DFT results

* the reaction AlH(CH3)2* → AlH(CH3)* + CH3* on Al/Ni-terminated NiAl(110) precovered with 8.5 CO per nm², 0.94 nm² cell: harmonic transition-state theory on RPBE//rev-vdW-DF2 (remark: the layer rearranges into a higher form than its reference, and a lower one may exist) log10 kb (s⁻¹ per site, unit coverages) at 300 °C 11.0
* SiCl₄ on clean amorphous Al₂O₃, coverage 0.90 per nm², intact: HSE06-D3//r2SCAN+rVV10 (remark: not checked against measurements; one small patch, and a learned potential made the glass; at best metastable, as a reacted form is lower in r2SCAN+rVV10) ΔE_ads (negative means binding) -0.80 eV
* V_O defect in the interface region of a-HfO₂ on a-SiO₂, 0.3 Å into the amorphous HfO2 from interface 1, at a site bonded to 1 Hf + 1 Si: DFT-HSE06 (remark: one site in one model) total spin magnetic moment (q = 0) 0.00 μ_B, shortest distance between neighbouring atoms across the vacancy, Si-Hf, charge state 0 2.86 Å
* first transition state in the aqueous cleavage of the Si-C bond of Si(CH2SiH3)(OH)2-CH2SiH3 (a cluster model of SiC or SiCO) by acid hydrolysis with H3O⁺, 3 further explicit waters, etchant at 1 mol/L, direct path with no adduct; at this point: H transfer: ωB97M-V/SMD//B3LYP-D4 WBI of the Si–C bond to the leaving group 0.55, intrinsic atomic orbital (IAO) charge on the Si center 1.76 e, partial charge on the leaving carbon from intrinsic atomic orbital analysis -1.12 e
* elementary step SiH₄* + Cl* → SiH₃* + HCl* on Cu(111): optB88-vdW//rev-vdW-DF2 (remark: not checked against measurements) energy of reaction with all species adsorbed separately 0.63 eV
* non-crystalline SiO₂ carrying 4.1 OH per nm² of surface, surface O atom (bonded to Si, and to Mg of the adsorbate; 2.0 Å below the adsorbate-free surface's top heavy atom) beside the adsorbed product of the step O-H* + O-Mg(C5H5)* → (O)2Mg* + CpH (earlier: MgCp2 binds at O-H and loses Cp as CpH), coverage 0.69 per nm²: r2SCAN ΔSCF on r2SCAN+rVV10 geometries (remark: its lab check passed, but had no case like this; one small patch, and a learned potential made the glass; the surface is metastable, as it has a lower form; the product may have lower forms) O 1s XPS binding energy referred to the vacuum level of the surface before adsorption and calibrated to a single measured peak 535.90 eV, binding energy offset of the oxygen 1s photoemission peak from the substrate's own peak -2.30 eV, O 1s BE shift from the substrate line (initial-state part only) -2.10 eV, relaxation contribution to the O 1s chemical shift with respect to the substrate peak -0.20 eV
* gas-phase ion-pair dissociation e⁻ + AlFI₂ → AlFI⁺ + I⁻ + e⁻: B2GP-PLYP-D3(BJ)//ωB97X-D3(BJ) (remark: not checked against measurements) Eth (thermochemical, 0 K) 8.19 eV
* reaction Mo(CH2CHCH2)Cp(CO)2* → MoCp(CO)2* + CH2CHCH2* on Mo(111): harmonic transition-state theory on rev-vdW-DF2 (remark: this method missed its lab check on barriers) log₁₀ of the forward rate constant kf (s⁻¹) at 200 °C 11.0, log₁₀ of the forward rate constant kf (s⁻¹) at 300 °C 11.6, log₁₀ of the forward rate constant kf (s⁻¹) at 400 °C 12.1, log10 kb (s⁻¹ per site, unit coverages) at 300 °C -3.3, log10 of the reactive uptake coefficient per gas-surface collision at T = 300 °C 0.0
* the gas-phase dissociation NiCl(NH2) → Ni(NH2) + Cl: B2GP-PLYP-D3(BJ)//ωB97X-D3(BJ) (remark: not checked against measurements; spin-contaminated; an electronic state is unsure) bond dissociation energy at 0 K 4.66 eV
* amorphous InGaZnO₄, Ga atom (bonded to 4 O; 3.26 Å from the defect) at an O vacancy holding one H (charge +1; as H on metal; the missing O was bonded to 3 In and 1 Ga; nearest metals In at 1.9 Å, In at 2.1 Å, Ga at 2.4 Å, In at 2.4 Å and Ga at 3.3 Å): DFT-r2SCAN (remark: not checked against measurements; a learned potential made the glass; includes a lasting rearrangement of the glass; without the cell's charged background, about 0.2 eV higher per unit of positive charge; with the core hole its sign may differ) initial-state chemical shift of the Ga 1s binding energy from its mean in the defect-free film -0.22 eV, initial-state chemical shift of the Ga 1s XPS binding energy from the same atom's defect-free value -0.05 eV
* reaction of the F⁻ anion with SiHF₂–GeH₃ (model compound for SiGe) that cleaves the Si–Ge linkage in water, 3 further explicit waters, etchant at 1 mol/L, associative path: PBE0-D3(BJ)/SMD//B3LYP-D4 (remark: this method missed its lab check; ωB97M-V's barriers for Ge and SiGe are far above those from measured etch rates) ΔG‡(25 °C, largest rise from reactants or any earlier minimum) 48.0 kJ/mol, log₁₀(k_TST/s⁻¹) per bond (25 °C, [etchant] = 1 M) 4.4
* a free-standing (110) film of 6 cation layers cut from tetragonal (P42/nmc) HfO2, indexed on a 3.6 × 3.6 × 5.2 Å cell, at +1.5% biaxial strain, bare, held to its symmetry: one-shot HSE06 on r2SCAN+rVV10 orbitals and geometries (remark: not checked against measurements; keeps its phase only while its symmetry is held; the k-mesh can miss a band edge) mean IE of the two faces 8.06 eV, electron affinity averaged over both surfaces 3.02 eV, calculated VBM–CBM gap (counting any surface states) 5.03 eV
* CH₃CH₂C* → CH₃CHC* + H* on the Si-terminated (101̄1) surface of hexagonal MoSi₂: optB88-vdW//rev-vdW-DF2 (remark: the same calculation in rev-vdW-DF2 missed its lab check) forward activation barrier from the adsorbed reactant 0.34 eV
* pristine tungsten (110) substrate, Cl atom (in Cl3MoO; bonded to Mo, and to 3 W of the surface) of the adsorbed product of the step MoOCl4 → MoOCl3* + Cl*, coverage 0.88 per nm²: PBEsol ΔSCF on r2SCAN+rVV10 geometries (remark: its lab check passed, but had no case like this; not fully relaxed in its magnetic state; the product may have lower forms) Fermi-referenced Cl 2p3/2 XPS binding energy calibrated to a single measured peak 199.69 eV
* clean (0001) surface of ruthenium, reaction HfCp2Cl2 → C10H9Cl2Hf* + H* (by C-H scission; HfCp2Cl2 = dichlorobis(cyclopentadienyl)hafnium), 1.01 nm² cell, gas at 10 Pa: transition-state theory on optB88-vdW//r2SCAN+rVV10 (remark: r2SCAN+rVV10 missed its lab check on sticking probabilities; a higher saddle may lie on the way; a lower path may exist; assumes that the H is carried off; other bonds change too; with estimated vibrations) log10 of the site-normalised net rate (s⁻¹) at 150 °C, parallel reactions not considered 4.1, log10 of the site-normalised net rate (s⁻¹) at 250 °C, parallel reactions not considered 4.1, log10 of the site-normalised net rate (s⁻¹) at 350 °C, parallel reactions not considered 4.0, log10 of the site-normalised net rate (s⁻¹) at 450 °C, parallel reactions not considered 4.0
* w-Al₀.₇₅Sc₀.₂₅N:Gd with Gd at 2.08% of cation sites, stress-free, one quasi-random Al35Sc12GdN48 cell: DFT-HSE06 (remark: the same calculation in r2SCAN+rVV10 missed its lab check) k_t² 15.9 %
* polar o-ZrO₂ co-doped on the cation sublattice with Y (12.5%) and Ta (12.5%), stress-free, one quasi-random Zr24Y4Ta4O64 cell: DFT-HSE06 (remark: not checked against measurements) K_VRH 180 GPa, polycrystalline shear modulus in the Hill approximation 99 GPa
* epsilon-InAu₃, averaged over orientations, single crystal with fully diffuse surfaces, with the a axis shorter than b: r2SCAN + a Boltzmann size-effect model (remark: not checked against measurements; its bulk resistivity comes from a calculation that missed its lab check) film resistivity ρ at t = 5 nm, T = 295 K 20.4 μΩ·cm, film resistivity ρ at t = 10 nm, T = 295 K 15.9 μΩ·cm, film resistivity ρ at t = 20 nm, T = 295 K 13.5 μΩ·cm, film resistivity ρ at t = 50 nm, T = 295 K 12.1 μΩ·cm
* gas-phase dissociative electron attachment e⁻ + SbH2(tBu) → SbH(tBu) + H⁻: B2GP-PLYP-D3(BJ)//ωB97X-D3(BJ) (remark: not checked against measurements) Eth (thermochemical, 0 K) 2.22 eV
* the aqueous cleavage of the Si-N bond of Si(NH2)3-NHSiH3 (a cluster model of silicon nitride) by HO2⁻ (keeping its O-O bond), 3 further explicit waters, etchant at 1 mol/L, associative path: LC-ωPBE-D3(BJ)/SMD//B3LYP-D4 (remark: this method missed its lab check; ωB97M-V's Si-N barriers are far below those from measured etch rates) ΔG‡(25 °C, largest rise from reactants or any earlier minimum) 60.6 kJ/mol, log₁₀(k_TST/s⁻¹) per bond (25 °C, [etchant] = 1 M) 2.2
* gas-phase reaction BEt3 + H2S → BEt2(SH) + C2H6: PBE0-D3(BJ) (remark: not checked against measurements) reaction enthalpy at 298 K -86.8 kJ/mol, reaction entropy change at 298 K, 1 bar 1 J/(mol K)
* Ta(NH3)Cp(CO)2 adsorbed on N-terminated ε-TaN(10-11): r2SCAN+rVV10//rev-vdW-DF2 (remark: the same calculation in rev-vdW-DF2 missed its lab check; a bond is so stretched that an adsorbate may be little more than its pieces; a pose with a barely broken bond is lower; some starts fell apart, so it may be short-lived) energy of formation from Ta(s), CH₄(g), H₂O(g), NH₃(g) and H₂(g) 4.76 eV
* isolated neutral La–W diatomic system, lowest electronic state found: scalar-relativistic r2SCAN energy of the next electron configuration found above the lowest at 0.4 Å separation 0.82 eV, energy of the next electron configuration found above the lowest at 0.6 Å separation 0.07 eV, energy of the next electron configuration found above the lowest at 0.7 Å separation 0.83 eV, energy of the next electron configuration found above the lowest at 0.8 Å separation 0.69 eV, energy of the next electron configuration found above the lowest at 0.9 Å separation 0.99 eV, energy of the next electron configuration found above the lowest at 1.2 Å separation 0.45 eV
* Si, Al(Si)–Au(Si) center, charge -1, spin 1/2, about Cs symmetry, nucleus: Al with 3 Si at 2.43 to 2.44 Å and 1 Au at 2.53 Å, part of the defect, 3.77 Å from the atom with the most spin: DFT-HSE06 (remark: the isotropic part lacks core polarization) ²⁷Al principal hyperfine constant Aii (smallest in magnitude) -10.2 MHz, principal ²⁷Al hyperfine coupling of second-largest magnitude -11.0 MHz, largest-magnitude principal value of the ²⁷Al hyperfine tensor -12.7 MHz